Within r2SCAN meta-GGA, Y2Mg2Ge3 in C2/m is found to have an interband contribution to ε2 at 3 eV of 12 and an interband contribution to ε2 at 5 eV of 9.1.
Ba2Ir12Si7 in P-6 was studied in r2SCAN meta-GGA, where its interband contribution to ε2 at 0.5 eV equals 64, its interband contribution to ε2 at 0.75 eV equals 32, its interband contribution to ε2 at 1 eV equals 28, its interband contribution to ε2 at 1.25 eV equals 30, its interband contribution to ε2 at 1.5 eV equals 33 and its interband contribution to ε2 at 2 eV equals 23.
Within r2SCAN meta-GGA, AgAuMgY in F-43m is found to have an interband contribution to ε2 at 3 eV of 8.0 and an interband contribution to ε2 at 5 eV of 7.2.
Ag2GaSnSr in Imm2 was studied in r2SCAN meta-GGA, where its interband contribution to ε2 at 3 eV equals 11 and its interband contribution to ε2 at 5 eV equals 5.0.